a C dangling bond (backed by three Si) with added H near the interface of SiO2 on the polar faces of 4H-SiC, 0.9 Å into the 4H-SiC from interface 2, the C face, (000-1), of 4H-SiC against SiO2 by r2SCAN (remark: one site in one model; this method missed its lab check) -> d(C-H), q = 0 1.095 Å, carbon–hydrogen harmonic stretching wavenumber, charge state 0 3048 cm⁻¹, C-H stretching-mode wavenumber including anharmonicity, charge state 0 2930 cm⁻¹, C-D stretch frequency in the harmonic approximation, charge state 0 2238 cm⁻¹, ν$_{anh}$(C-D), charge 0 2174 cm⁻¹
gaseous n-C4H10, name: butane by ωB97X-D3(BJ) -> d(C-H) 1.103 Å, r(C–C) 1.528 Å
gaseous MeCN, name: acetonitrile by ωB97X-D3(BJ) -> d(C-H) 1.091 Å, C–C separation 1.462 Å, d(C-N) 1.148 Å
gaseous pyrazole by ωB97X-D3(BJ) -> d(C-H) 1.079 Å, shortest carbon–carbon bond length 1.375 Å, max. bond length d(C-C) 1.413 Å, shortest distance between bonded nitrogen and carbon atoms 1.324 Å, longest N–C bond length 1.352 Å, N–N separation 1.339 Å